Calculated properties

We ran r2SCAN with spin–orbit coupling on holes in GeTa2O6 in Cc and found that its Seebeck coefficient at 300 K and a carrier concentration of 1e+18 cm⁻³ is 650 μV/K, its Seebeck coefficient at 300 K and a carrier concentration of 1e+19 cm⁻³ is 451 μV/K, its Seebeck coefficient at 300 K and a carrier concentration of 1e+20 cm⁻³ is 255 μV/K and its Seebeck coefficient at 300 K and a carrier concentration of 1e+21 cm⁻³ is 78 μV/K. When p-type transport in S4SiSn2 in P21/c is calculated with HSE06 with spin–orbit coupling, the Seebeck coefficient at 300 K and a carrier concentration of 1e+18 cm⁻³ is 583 μV/K, the Seebeck coefficient at 300 K and a carrier concentration of 1e+19 cm⁻³ is 387 μV/K, the Seebeck coefficient at 300 K and a carrier concentration of 1e+20 cm⁻³ is 210 μV/K and the Seebeck coefficient at 300 K and a carrier concentration of 1e+21 cm⁻³ is 77 μV/K. When p-type transport in CuNaSe in P4/nmm is calculated with r2SCAN with spin–orbit coupling (remark: The undoped crystal's own electrons and holes change the coefficient by 10 μV/K or more up to 10¹⁸ per cm³ at 600 K and up to 10¹⁹ at 900 K, and the second set's often at heavier doping and lower temperature too. Those values, of which some even have their sign reversed, hang on the gap, and on giving electrons and holes the same relaxation time. r2SCAN usually makes a gap too narrow. HSE06 gives these bands a gap of 1.16 eV), the Seebeck coefficient at 300 K and a carrier concentration of 1e+18 cm⁻³ is 545 μV/K, the Seebeck coefficient at 300 K and a carrier concentration of 1e+19 cm⁻³ is 354 μV/K, the Seebeck coefficient at 300 K and a carrier concentration of 1e+20 cm⁻³ is 195 μV/K and the Seebeck coefficient at 300 K and a carrier concentration of 1e+21 cm⁻³ is 75 μV/K. We ran r2SCAN with spin–orbit coupling on p-type transport in ordered Ge0.5Si0.5O2 in I-4 (remark: The holes are so heavy that they may hop rather than move in bands, which the calculation assumes) and found that its Seebeck coefficient at 300 K and a carrier concentration of 1e+18 cm⁻³ is 881 μV/K, its Seebeck coefficient at 300 K and a carrier concentration of 1e+19 cm⁻³ is 683 μV/K, its Seebeck coefficient at 300 K and a carrier concentration of 1e+20 cm⁻³ is 484 μV/K and its Seebeck coefficient at 300 K and a carrier concentration of 1e+21 cm⁻³ is 286 μV/K. We ran r2SCAN with spin–orbit coupling on electrons as charge carriers in double perovskite Cl6Cs2ErNa and found that its Seebeck coefficient at 300 K and a carrier concentration of 1e+18 cm⁻³ is -612 μV/K, its Seebeck coefficient at 300 K and a carrier concentration of 1e+19 cm⁻³ is -414 μV/K, its Seebeck coefficient at 300 K and a carrier concentration of 1e+20 cm⁻³ is -226 μV/K and its Seebeck coefficient at 300 K and a carrier concentration of 1e+21 cm⁻³ is -88 μV/K. When p-type transport in potassium cyanamide in C2/m is calculated with r2SCAN with spin–orbit coupling, the Seebeck coefficient at 300 K and a carrier concentration of 1e+18 cm⁻³ is 753 μV/K, the Seebeck coefficient at 300 K and a carrier concentration of 1e+19 cm⁻³ is 555 μV/K, the Seebeck coefficient at 300 K and a carrier concentration of 1e+20 cm⁻³ is 357 μV/K and the Seebeck coefficient at 300 K and a carrier concentration of 1e+21 cm⁻³ is 167 μV/K. When p-type transport in B4HfIr3 in P63/m is calculated with r2SCAN with spin–orbit coupling (remark: The undoped crystal's own electrons and holes change the coefficient by 10 μV/K or more up to 10²¹ per cm³ at 300 K, up to 10²¹ at 600 K and up to 10²¹ at 900 K, and the second set's often at heavier doping and lower temperature too. Those values, of which some even have their sign reversed, hang on the overlap, and on giving electrons and holes the same relaxation time. r2SCAN can close a real gap. HSE06 gives these bands no gap), the Seebeck coefficient at 300 K and a carrier concentration of 1e+18 cm⁻³ is 0 μV/K, the Seebeck coefficient at 300 K and a carrier concentration of 1e+19 cm⁻³ is 0 μV/K, the Seebeck coefficient at 300 K and a carrier concentration of 1e+20 cm⁻³ is 0 μV/K and the Seebeck coefficient at 300 K and a carrier concentration of 1e+21 cm⁻³ is -7 μV/K. When electrons as charge carriers in In4PbSr3 in Cmcm is calculated with r2SCAN with spin–orbit coupling (remark: The undoped crystal's own electrons and holes change the coefficient by 10 μV/K or more up to 10²¹ per cm³ at 300 K, up to 10²¹ at 600 K and up to 10²¹ at 900 K, and the second set's often at heavier doping and lower temperature too. Those values, of which some even have their sign reversed, hang on the overlap, and on giving electrons and holes the same relaxation time. r2SCAN can close a real gap. HSE06 gives these bands no gap), the Seebeck coefficient at 300 K and a carrier concentration of 1e+18 cm⁻³ is 2 μV/K, the Seebeck coefficient at 300 K and a carrier concentration of 1e+19 cm⁻³ is 2 μV/K, the Seebeck coefficient at 300 K and a carrier concentration of 1e+20 cm⁻³ is 0 μV/K and the Seebeck coefficient at 300 K and a carrier concentration of 1e+21 cm⁻³ is -12 μV/K. We ran HSE06 with spin–orbit coupling on electrons as charge carriers in AuO in C2/c and found that its Seebeck coefficient at 300 K and a carrier concentration of 1e+18 cm⁻³ is 57 μV/K, its Seebeck coefficient at 300 K and a carrier concentration of 1e+19 cm⁻³ is -25 μV/K, its Seebeck coefficient at 300 K and a carrier concentration of 1e+20 cm⁻³ is -184 μV/K and its Seebeck coefficient at 300 K and a carrier concentration of 1e+21 cm⁻³ is -44 μV/K. We ran HSE06 with spin–orbit coupling on electrons in ZnIn2Te2S2 in P1 and found that its Seebeck coefficient at 300 K and a carrier concentration of 1e+18 cm⁻³ is -277 μV/K, its Seebeck coefficient at 300 K and a carrier concentration of 1e+19 cm⁻³ is -105 μV/K and its Seebeck coefficient at 300 K and a carrier concentration of 1e+20 cm⁻³ is -37 μV/K. We ran r2SCAN with spin–orbit coupling on electrons as charge carriers in Be4CdTe5 in I-4m2 and found that its Seebeck coefficient at 300 K and a carrier concentration of 1e+18 cm⁻³ is -458 μV/K, its Seebeck coefficient at 300 K and a carrier concentration of 1e+19 cm⁻³ is -266 μV/K, its Seebeck coefficient at 300 K and a carrier concentration of 1e+20 cm⁻³ is -137 μV/K and its Seebeck coefficient at 300 K and a carrier concentration of 1e+21 cm⁻³ is -45 μV/K. When electrons as charge carriers in chalcopyrite magnesium silicon nitride is calculated with r2SCAN with spin–orbit coupling, the Seebeck coefficient at 300 K and a carrier concentration of 1e+18 cm⁻³ is -383 μV/K, the Seebeck coefficient at 300 K and a carrier concentration of 1e+19 cm⁻³ is -194 μV/K and the Seebeck coefficient at 300 K and a carrier concentration of 1e+20 cm⁻³ is -59 μV/K. We ran r2SCAN with spin–orbit coupling on electrons as charge carriers in cubic strontium disilicide (remark: The undoped crystal's own electrons and holes change the coefficient by 10 μV/K or more up to 10²⁰ per cm³ at 300 K, up to 10²¹ at 600 K and up to 10²¹ at 900 K, and the second set's often at heavier doping and lower temperature too. Those values, of which some even have their sign reversed, hang on the overlap, and on giving electrons and holes the same relaxation time. r2SCAN can close a real gap. HSE06 gives these bands a gap of 0.05 eV) and found that its Seebeck coefficient at 300 K and a carrier concentration of 1e+18 cm⁻³ is 44 μV/K, its Seebeck coefficient at 300 K and a carrier concentration of 1e+19 cm⁻³ is 39 μV/K, its Seebeck coefficient at 300 K and a carrier concentration of 1e+20 cm⁻³ is -10 μV/K and its Seebeck coefficient at 300 K and a carrier concentration of 1e+21 cm⁻³ is -53 μV/K. We ran r2SCAN with spin–orbit coupling on electrons as charge carriers in Ag2CdGeSeTe3 in Cm (remark: The undoped crystal's own electrons and holes change the coefficient by 10 μV/K or more up to 10¹⁹ per cm³ at 600 K and up to 10¹⁹ at 900 K, and the second set's often at heavier doping and lower temperature too. Those values hang on the gap, and on giving electrons and holes the same relaxation time. r2SCAN usually makes a gap too narrow. HSE06 gives these bands a gap of 0.50 eV) and found that its Seebeck coefficient at 300 K and a carrier concentration of 1e+18 cm⁻³ is -195 μV/K, its Seebeck coefficient at 300 K and a carrier concentration of 1e+19 cm⁻³ is -104 μV/K and its Seebeck coefficient at 300 K and a carrier concentration of 1e+20 cm⁻³ is -58 μV/K. We ran HSE06 with spin–orbit coupling on holes in CdZn7Se8 in F-43m and found that its Seebeck coefficient at 300 K and a carrier concentration of 1e+18 cm⁻³ is 506 μV/K, its Seebeck coefficient at 300 K and a carrier concentration of 1e+19 cm⁻³ is 310 μV/K, its Seebeck coefficient at 300 K and a carrier concentration of 1e+20 cm⁻³ is 135 μV/K and its Seebeck coefficient at 300 K and a carrier concentration of 1e+21 cm⁻³ is 47 μV/K. We ran HSE06 with spin–orbit coupling on electrons as charge carriers in B2Ir5Mg2Si in P4/mbm and found that its Seebeck coefficient at 300 K and a carrier concentration of 1e+18 cm⁻³ is 4 μV/K, its Seebeck coefficient at 300 K and a carrier concentration of 1e+19 cm⁻³ is 4 μV/K, its Seebeck coefficient at 300 K and a carrier concentration of 1e+20 cm⁻³ is 4 μV/K and its Seebeck coefficient at 300 K and a carrier concentration of 1e+21 cm⁻³ is 5 μV/K. When p-type transport in BaLiP in P63/mmc is calculated with HSE06 with spin–orbit coupling, the Seebeck coefficient at 300 K and a carrier concentration of 1e+18 cm⁻³ is 448 μV/K, the Seebeck coefficient at 300 K and a carrier concentration of 1e+19 cm⁻³ is 260 μV/K, the Seebeck coefficient at 300 K and a carrier concentration of 1e+20 cm⁻³ is 115 μV/K and the Seebeck coefficient at 300 K and a carrier concentration of 1e+21 cm⁻³ is 40 μV/K. We ran HSE06 with spin–orbit coupling on p-type transport in Ca2GeSe3 in Immm and found that its Seebeck coefficient at 300 K and a carrier concentration of 1e+18 cm⁻³ is 635 μV/K, its Seebeck coefficient at 300 K and a carrier concentration of 1e+19 cm⁻³ is 438 μV/K, its Seebeck coefficient at 300 K and a carrier concentration of 1e+20 cm⁻³ is 246 μV/K and its Seebeck coefficient at 300 K and a carrier concentration of 1e+21 cm⁻³ is 65 μV/K. We ran r2SCAN with spin–orbit coupling on holes in NbFeP in Pnma (remark: The undoped crystal's own electrons and holes change the coefficient by 10 μV/K or more up to 10²¹ per cm³ at 300 K, up to 10²¹ at 600 K and up to 10²¹ at 900 K, and the second set's often at heavier doping and lower temperature too. Those values, of which some even have their sign reversed, hang on the overlap, and on giving electrons and holes the same relaxation time. r2SCAN can close a real gap) and found that its Seebeck coefficient at 300 K and a carrier concentration of 1e+18 cm⁻³ is -4 μV/K, its Seebeck coefficient at 300 K and a carrier concentration of 1e+19 cm⁻³ is -4 μV/K, its Seebeck coefficient at 300 K and a carrier concentration of 1e+20 cm⁻³ is -4 μV/K and its Seebeck coefficient at 300 K and a carrier concentration of 1e+21 cm⁻³ is -4 μV/K. We ran r2SCAN with spin–orbit coupling on electrons as charge carriers in rubidium tetrafluoroaluminate in P4/mmm and found that its Seebeck coefficient at 300 K and a carrier concentration of 1e+18 cm⁻³ is -406 μV/K, its Seebeck coefficient at 300 K and a carrier concentration of 1e+19 cm⁻³ is -215 μV/K and its Seebeck coefficient at 300 K and a carrier concentration of 1e+20 cm⁻³ is -69 μV/K. When electrons as charge carriers in B1 rubidium fluoride is calculated with r2SCAN with spin–orbit coupling, the Seebeck coefficient at 300 K and a carrier concentration of 1e+18 cm⁻³ is -399 μV/K, the Seebeck coefficient at 300 K and a carrier concentration of 1e+19 cm⁻³ is -209 μV/K and the Seebeck coefficient at 300 K and a carrier concentration of 1e+20 cm⁻³ is -66 μV/K. When p-type transport in potassium tungstate in C2/m is calculated with HSE06 with spin–orbit coupling, the Seebeck coefficient at 300 K and a carrier concentration of 1e+18 cm⁻³ is 639 μV/K, the Seebeck coefficient at 300 K and a carrier concentration of 1e+19 cm⁻³ is 441 μV/K, the Seebeck coefficient at 300 K and a carrier concentration of 1e+20 cm⁻³ is 248 μV/K and the Seebeck coefficient at 300 K and a carrier concentration of 1e+21 cm⁻³ is 87 μV/K. We ran HSE06 with spin–orbit coupling on p-type transport in Ag2S2SnTe in Imm2 and found that its Seebeck coefficient at 300 K and a carrier concentration of 1e+18 cm⁻³ is 456 μV/K, its Seebeck coefficient at 300 K and a carrier concentration of 1e+19 cm⁻³ is 265 μV/K, its Seebeck coefficient at 300 K and a carrier concentration of 1e+20 cm⁻³ is 115 μV/K and its Seebeck coefficient at 300 K and a carrier concentration of 1e+21 cm⁻³ is 40 μV/K. We ran HSE06 with spin–orbit coupling on holes in ScTaO4 in P21/c and found that its Seebeck coefficient at 300 K and a carrier concentration of 1e+18 cm⁻³ is 598 μV/K, its Seebeck coefficient at 300 K and a carrier concentration of 1e+19 cm⁻³ is 400 μV/K, its Seebeck coefficient at 300 K and a carrier concentration of 1e+20 cm⁻³ is 209 μV/K and its Seebeck coefficient at 300 K and a carrier concentration of 1e+21 cm⁻³ is 64 μV/K. When holes in Mg7SiN6 in Ibam is calculated with r2SCAN with spin–orbit coupling, the Seebeck coefficient at 300 K and a carrier concentration of 1e+18 cm⁻³ is 526 μV/K, the Seebeck coefficient at 300 K and a carrier concentration of 1e+19 cm⁻³ is 330 μV/K, the Seebeck coefficient at 300 K and a carrier concentration of 1e+20 cm⁻³ is 153 μV/K and the Seebeck coefficient at 300 K and a carrier concentration of 1e+21 cm⁻³ is 71 μV/K. We ran r2SCAN with spin–orbit coupling on electrons as charge carriers in CaSe3Sr2 in P-3m1 and found that its Seebeck coefficient at 300 K and a carrier concentration of 1e+18 cm⁻³ is -492 μV/K, its Seebeck coefficient at 300 K and a carrier concentration of 1e+19 cm⁻³ is -297 μV/K, its Seebeck coefficient at 300 K and a carrier concentration of 1e+20 cm⁻³ is -122 μV/K and its Seebeck coefficient at 300 K and a carrier concentration of 1e+21 cm⁻³ is -31 μV/K. When p-type transport in orthorhombic silver tantalate in Cmcm is calculated with HSE06 with spin–orbit coupling, the Seebeck coefficient at 300 K and a carrier concentration of 1e+18 cm⁻³ is 672 μV/K, the Seebeck coefficient at 300 K and a carrier concentration of 1e+19 cm⁻³ is 476 μV/K, the Seebeck coefficient at 300 K and a carrier concentration of 1e+20 cm⁻³ is 302 μV/K and the Seebeck coefficient at 300 K and a carrier concentration of 1e+21 cm⁻³ is 178 μV/K. We ran HSE06 with spin–orbit coupling on electrons as charge carriers in potassium magnesium carbonate in R-3m and found that its Seebeck coefficient at 300 K and a carrier concentration of 1e+18 cm⁻³ is -499 μV/K, its Seebeck coefficient at 300 K and a carrier concentration of 1e+19 cm⁻³ is -303 μV/K, its Seebeck coefficient at 300 K and a carrier concentration of 1e+20 cm⁻³ is -127 μV/K and its Seebeck coefficient at 300 K and a carrier concentration of 1e+21 cm⁻³ is -33 μV/K. We ran r2SCAN with spin–orbit coupling on p-type transport in calcium nitride bromide in R-3m (remark: The holes are so heavy that they may hop rather than move in bands, which the calculation assumes) and found that its Seebeck coefficient at 300 K and a carrier concentration of 1e+18 cm⁻³ is 846 μV/K, its Seebeck coefficient at 300 K and a carrier concentration of 1e+19 cm⁻³ is 647 μV/K, its Seebeck coefficient at 300 K and a carrier concentration of 1e+20 cm⁻³ is 449 μV/K and its Seebeck coefficient at 300 K and a carrier concentration of 1e+21 cm⁻³ is 252 μV/K. We ran HSE06 with spin–orbit coupling on electrons in RuAl2 in Fddd and found that its Seebeck coefficient at 300 K and a carrier concentration of 1e+18 cm⁻³ is -610 μV/K, its Seebeck coefficient at 300 K and a carrier concentration of 1e+19 cm⁻³ is -412 μV/K, its Seebeck coefficient at 300 K and a carrier concentration of 1e+20 cm⁻³ is -223 μV/K and its Seebeck coefficient at 300 K and a carrier concentration of 1e+21 cm⁻³ is -86 μV/K. When p-type transport in calcium selenate in Cmce is calculated with r2SCAN with spin–orbit coupling, the Seebeck coefficient at 300 K and a carrier concentration of 1e+18 cm⁻³ is 699 μV/K, the Seebeck coefficient at 300 K and a carrier concentration of 1e+19 cm⁻³ is 501 μV/K, the Seebeck coefficient at 300 K and a carrier concentration of 1e+20 cm⁻³ is 308 μV/K and the Seebeck coefficient at 300 K and a carrier concentration of 1e+21 cm⁻³ is 139 μV/K. We ran r2SCAN with spin–orbit coupling on electrons in ZnTaO3F in P-1 and found that its Seebeck coefficient at 300 K and a carrier concentration of 1e+18 cm⁻³ is -645 μV/K, its Seebeck coefficient at 300 K and a carrier concentration of 1e+19 cm⁻³ is -447 μV/K, its Seebeck coefficient at 300 K and a carrier concentration of 1e+20 cm⁻³ is -253 μV/K and its Seebeck coefficient at 300 K and a carrier concentration of 1e+21 cm⁻³ is -85 μV/K.